{"compound": "formation of cyclo[C(CHCH)CCHCHCHCH]* and H* from cyclo[C(CHCH)CHCHCHCHCH]* on the Ru(10-15) facet", "method": "rev-vdW-DF2", "remark": "not checked against measurements", "ΔE_r (each adsorbed species calculated separately) [eV]": -0.10}
{"compound": "hydroxylated α-Al2O3(0001), with 15.3 bridging OH per nm²", "system": "C atom (in a molecule with no bond to the surface; bonded to 2 C and N) of intact adsorbed aniline, coverage 0.73 per nm²", "method": "r2SCAN ΔSCF on r2SCAN+rVV10 geometries", "carbon 1s ionisation energy referred to the adsorbate-free surface's vacuum level after calibration against a single measured line [eV]": 290.74}
{"compound": "perovskite SrTiO3/CaZrO3 (110) superlattice", "system": "1/1 cation-layer stacking, stress-free", "method": "r2SCAN+rVV10", "remark": "not checked against measurements", "formation energy relative to 0.5 perovskite SrTiO3 + 0.5 perovskite CaZrO3 [meV per formula unit]": 112.7}
{"compound": "amorphous InGaZnO4 of low density (4.75 g/cm³)", "system": "O atom (bonded to 1 In and 2 Ga; 3.76 Å from the defect) at interstitial H (charge +1; as a hydroxyl; nearest metals In at 2.5 Å, In at 2.5 Å, Zn at 2.6 Å, In at 2.7 Å and In at 2.7 Å)", "method": "LAK on r2SCAN geometries", "remark": "such values missed their lab check; a learned potential made the glass", "C_Q(¹⁷O) [MHz]": 4.87}
{"compound": "ferroelectric lithium niobate", "system": "magnesium dopant on a niobium site", "method": "r2SCAN", "remark": "the spin is unsure", "no. of unpaired e⁻ (charge +2)": 1, "no. of unpaired e⁻ (charge +1)": 0.0, "no. of unpaired e⁻ (charge -3)": 0.0, "local magnetic moment on the Mg atom in charge state +2, within its PAW sphere [μ_B]": 0.00}
{"compound": "the gas-phase dissociation RuF4⁻ → RuF3 + F⁻", "method": "ωB97M-V//ωB97X-D3(BJ)", "remark": "not checked against measurements", "dissociation energy (T = 0 K) [eV]": 4.52}
{"compound": "transition state for diffusion of B into the Al-terminated θ-CuAl2(001) surface", "system": "1.4 boron atoms nm⁻², on the path linking the energetically preferred surface and subsurface (to 2.15 Å depth) positions", "method": "rev-vdW-DF2", "ν_⊥(B) (lower of two modes perpendicular to the path, fixed host) [cm^-1]": 394, "ν_⊥(B) (higher of two modes perpendicular to the path, fixed host) [cm^-1]": 618}
{"compound": "CH3C(CH2)CH3(ads) → CH3C(CH)CH3(ads) + H(ads) on the Mo(110) surface", "method": "optB88-vdW//rev-vdW-DF2", "remark": "the same calculation in rev-vdW-DF2 missed its lab check", "intrinsic activation energy of the surface step, from the adsorbed reactant [eV]": 0.54, "apparent activation barrier, referenced to the gas-phase reactant [eV]": -0.97}
{"compound": "H2O adsorbed on the Rh (111) facet", "method": "optB88-vdW//rev-vdW-DF2", "remark": "the same calculation in rev-vdW-DF2 missed its lab check on binding energies", "harmonic Gibbs free energy of adsorption at 10 Pa and 200 °C [eV]": 0.53, "harmonic Gibbs free energy of adsorption at 10 Pa and 300 °C [eV]": 0.74, "harmonic Gibbs free energy of adsorption at 10 Pa and 400 °C [eV]": 0.94}
{"compound": "AlH2(iPr-amd) adsorbed on Cu(111)", "system": "iPr-amd: N,N'-diisopropylacetamidinate", "method": "rev-vdW-DF2", "remark": "some starts fell apart, so it may be short-lived", "shortest Al–Cu bond length between adsorbate and surface [Å]": 2.44, "shortest H–Cu bond length between adsorbate and surface [Å]": 1.60, "adsorbate Al–C bond length [Å]": 2.34, "longest C–C bond in the adsorbed species [Å]": 1.53, "max. Al-N bond length (adsorbate) [Å]": 1.93, "max. C-N bond length (adsorbate) [Å]": 1.46}
{"compound": "a 4-layer stack of InSe in AbbA CaaC AbbA BccB stacking", "system": "sites lettered from the bottom, anions in capitals", "method": "HSE06-D3(BJ) on r2SCAN+rVV10 geometries", "remark": "not checked against measurements", "ΔV (top vacuum − bottom vacuum) [mV]": 0.6, "out-of-plane 2D polarization (positive upward) [pC/m]": 0.005}
{"compound": "Sn–O bond cleavage in the tin silicate cluster model Sn(OH)3–OSi(OH)3 by HF with H3O⁺ in aqueous solution", "system": "1 M pre-complexed etchant, +3 explicit H2O, new metal-ligand bond forms first", "method": "B3LYP-D4/C-PCM", "remark": "this method missed its lab check; the metal has fewer neighbors than in many solids, so may react far more easily than its film; the metal may hold too few waters; ωB97M-V's barriers on metals are below measured ones; forms with a further bridge, which can be much lower, were left out", "increase in Gibbs energy at 25 °C across the pair of points setting the barrier in ωB97M-V [kJ/mol]": 60.9}